Computed values

## zinc telluride (No. 216)
r2SCAN+rVV10 results
heat of formation: -0.53 eV atom⁻¹
measured: formation enthalpy = -117.57 kJ/mol

## Bi1 Cu1 O8 W2 (No. 12)
r2SCAN+rVV10 results
heat of formation: -1.92 eV atom⁻¹

## TNSe (No. 63)
r2SCAN+rVV10 results
heat of formation: -0.83 eV atom⁻¹

## Bi16 Gd15 O48 Sc1 (No. 146)
r²SCAN results
heat of formation: -2.45 eV atom⁻¹

## O9 Rb2 Si3 Th1 (No. 176)
r²SCAN results
heat of formation: -3.12 eV atom⁻¹

## Ca47 Mn1 O16 Sn16 (No. 139)
r²SCAN results
heat of formation: -1.78 eV atom⁻¹

## Ba3 Pt8 Tl1 (No. 160)
r²SCAN results
heat of formation: -0.73 eV atom⁻¹

## B2 Ir2 La1 (No. 70)
r2SCAN+rVV10 results
heat of formation: -0.83 eV atom⁻¹

## PtSO4 (C2/c)
HSE06 results
heat of formation: -0.96 eV atom⁻¹

## In7 S48 Sb1 Sc24 (No. 146)
r2SCANh results
heat of formation: -1.82 eV atom⁻¹

## Co3Sn7 (Im-3m)
r²SCAN results
heat of formation: 0.12 eV atom⁻¹

## Ge1 Nb16 O32 Sr7 (No. 8)
r2SCANh results
heat of formation: -2.81 eV atom⁻¹

## Ga2 Se2 Sr1 Te2 (No. 66)
HSE06 results
heat of formation: -1.03 eV atom⁻¹

## Ag3 Ca3 Zn2 (No. 63)
r²SCAN results
heat of formation: -0.30 eV atom⁻¹

## Ru2 Sc1 Ta1 (No. 225)
PBEsol results
heat of formation: -0.60 eV atom⁻¹

## Ba6 Na2 Nb2 O17 P2 (No. 164)
r²SCAN results
heat of formation: -3.05 eV atom⁻¹

## Bi1 Ge2 Sr2 (No. 127)
r²SCAN results
heat of formation: -0.68 eV atom⁻¹

## Ga2 Ge1 Se1 (No. 122)
r²SCAN results
heat of formation: -0.35 eV atom⁻¹

## Ca2Ni3Ga5 (Ibam)
r²SCAN results
heat of formation: -0.49 eV atom⁻¹

## Ag16Ga8B8SeS31 (P1)
r2SCANh results
heat of formation: -0.51 eV atom⁻¹

## As2 Te1 (No. 164)
r2SCAN+D4 results
heat of formation: 0.05 eV atom⁻¹

## F6 Ir1 Rb2 (No. 164)
r²SCAN results
heat of formation: -2.44 eV atom⁻¹

## As3 In5 Se3 (No. 8)
r2SCAN+rVV10 results
heat of formation: -0.50 eV atom⁻¹

## Ga1 La7 Nb24 O72 (No. 1)
PBEsol results
heat of formation: -2.87 eV atom⁻¹